Simulation summary

| formula | case | theory | remark | result |
|---|---|---|---|---|
| amorphous Ga-Zn oxide (Ga:Zn = 1:2) | O atom (bonded to 3 Ga; 2.95 Å from the defect) at interstitial H (charge -1; as H on metal; nearest metals Zn at 1.6 Å, Zn at 1.8 Å, Ga at 3.2 Å, Ga at 3.4 Å and Zn at 3.5 Å) | r²SCAN | such values missed their lab check; a learned potential made the glass; usually not the lowest form at this charge; includes a lasting rearrangement of the glass | ¹⁷O quadrupole coupling constant (C_Q) 4.79 MHz; asymmetry η_Q of the quadrupole coupling tensor 0.12 |
| amorphous InGaZnO_x (In/Ga/Zn molar ratio 4/1/1) | O atom (bonded to 2 In and 2 Zn; to 2 In and 1 Zn without the defect; 3.62 Å from the defect) at an O vacancy with one H 4.2 Å away (charge -1; as H on metal; the missing O was bonded to 1 In and 2 Ga; the metals nearest to the vacant site are Zn at 1.7 Å, In at 1.8 Å, In at 2.3 Å, In at 2.4 Å and Ga at 3.5 Å) | LAK on r2SCAN geometries | such values missed their lab check; a learned potential made the glass; metals trap two of the electrons, and in HSE06 such forms are almost never as stable as charge +1 | ¹⁷O quadrupole coupling constant (C_Q) 3.68 MHz |
| amorphous InZnO_x (In/Zn = 2/1) | O atom (bonded to 3 In and 1 Zn; 2.66 Å from the defect) at an O vacancy (charge +2; the missing O was bonded to 1 In and 3 Zn; nearest metals Zn at 1.9 Å, Zn at 2.3 Å, Zn at 2.4 Å, In at 2.5 Å and In at 3.3 Å) | LAK on r2SCAN geometries | such values missed their lab check; a learned potential made the glass | ¹⁷O quadrupole coupling constant (C_Q) 1.51 MHz |
| amorphous In-Ga-Zn oxide (In:Ga:Zn = 2:1:3) | O atom (bonded to 2 In and 1 Zn; 3.96 Å from the defect) at an O vacancy holding one H (charge -1; as H on metal; the missing O was bonded to 2 In and 2 Zn; nearest metals Zn at 1.8 Å, Zn at 1.9 Å, In at 2.4 Å, In at 3.1 Å and Zn at 3.5 Å) | r²SCAN | such values missed their lab check; a learned potential made the glass; the structure isn't a minimum in HSE06; it may ionize in a larger cell; metals trap two of the electrons, and in HSE06 such forms are almost never as stable as charge +1 | ¹⁷O quadrupole coupling constant (C_Q) 4.26 MHz; asymmetry η_Q of the quadrupole coupling tensor 0.80 |
| amorphous In-Zn oxide (In:Zn = 1:1) | O atom (bonded to 1 In and 3 Zn; 3.41 Å from the defect) at an O vacancy holding one H (charge +1; as H on metal; the missing O was bonded to 1 In and 3 Zn; nearest metals Zn at 2.0 Å, In at 2.2 Å, Zn at 2.3 Å, In at 3.0 Å and Zn at 3.1 Å) | r²SCAN | such values missed their lab check; a learned potential made the glass; includes a lasting rearrangement of the glass | ¹⁷O quadrupole coupling constant (C_Q) 1.92 MHz; asymmetry η_Q of the quadrupole coupling tensor 0.17 |
| amorphous InGaZnO_x (In/Ga/Zn molar ratio 1/3/6) | O atom (bonded to 2 Ga and 1 Zn at 1.82 to 1.95 Å), pristine, quenched model 6 | r2SCAN with semicore states | such values missed their lab check; a learned potential made the glass | ¹⁷O quadrupole coupling constant (C_Q) 4.04 MHz |
| amorphous InZnO_x (In/Zn = 1/2) | O atom (bonded to 2 In and 2 Zn at 1.99 to 2.18 Å), pristine, quenched model 6 | LAK on r2SCAN geometries | such values missed their lab check; a learned potential made the glass | ¹⁷O quadrupole coupling constant (C_Q) 2.51 MHz |
| amorphous InGaZnO_x (In/Ga/Zn molar ratio 2/1/1) | O atom (bonded to 3 In; to 4 In without the defect; 3.29 Å from the defect) at interstitial H (charge +1; as a hydroxyl; nearest metals Zn at 2.6 Å, In at 2.7 Å, In at 3.0 Å, In at 3.0 Å and In at 3.0 Å) | r²SCAN | such values missed their lab check; a learned potential made the glass; includes a lasting rearrangement of the glass | ¹⁷O quadrupole coupling constant (C_Q) 5.35 MHz; asymmetry η_Q of the quadrupole coupling tensor 0.50 |
| amorphous InGaO_x (In/Ga = 1/1) | O atom (neighbours Ga at 1.85 Å (which has 4 O), In at 2.15 Å (5 O), In at 2.22 Å (6 O), In at 2.23 Å (5 O); 1.47 Å from the defect) at an O vacancy (charge +2; the missing O was bonded to 3 In and 1 Ga; nearest metals In at 2.0 Å, In at 2.1 Å, Ga at 2.3 Å, In at 2.5 Å and Ga at 3.3 Å) | HSE06 on r2SCAN geometries | such values missed their lab check; a learned potential made the glass | ¹⁷O quadrupole coupling constant (C_Q) 1.60 MHz; asymmetry η_Q of the quadrupole coupling tensor 0.45 |
| amorphous In-Ga-Zn oxide (In:Ga:Zn = 1:4:1) | O atom (bonded to 2 Ga and 2 Zn at 1.87 to 2.39 Å), defect-free, quenched sample 8 | r2SCAN with semicore states | such values missed their lab check; a learned potential made the glass | ¹⁷O quadrupole coupling constant (C_Q) 4.51 MHz |
| amorphous Ga-Zn oxide (Ga:Zn = 1:1) | O atom (bonded to 2 Ga and 2 Zn; to 2 Ga and 1 Zn without the defect; 2.58 Å from the defect) at interstitial H (charge -1; as H on metal; nearest metals Zn at 1.6 Å, Zn at 2.2 Å, Zn at 2.4 Å, Zn at 2.8 Å and Ga at 2.8 Å) | r²SCAN | such values missed their lab check; a learned potential made the glass; usually not the lowest form at this charge; includes a lasting rearrangement of the glass | ¹⁷O quadrupole coupling constant (C_Q) -4.62 MHz; asymmetry η_Q of the quadrupole coupling tensor 0.43 |
| amorphous In-Ga oxide (In:Ga = 1:5) | O atom (bonded to 3 Ga; 3.53 Å from the defect) at an O vacancy (charge +2; the missing O was bonded to 3 Ga; nearest metals Ga at 1.8 Å, Ga at 2.3 Å, Ga at 2.4 Å, Ga at 2.5 Å and In at 3.5 Å) | HSE06 on r2SCAN geometries | such values missed their lab check; a learned potential made the glass | ¹⁷O quadrupole coupling constant (C_Q) 5.36 MHz |